A self-trapped hole in AsO2 (space group Pnma) was studied in r²SCAN+rVV10, where its trapping energy equals 0.98 eV, its level above valence band equals 2.67 eV, its distortion energy equals 1.69 eV and its hopping barrier equals 0.18 eV.
Within r²SCAN+rVV10, the (301) surface of tetragonal Ca8Sb5Te (space group No. 82) (top layer Ca, then Sb) is found to have a work function of 3.55 eV.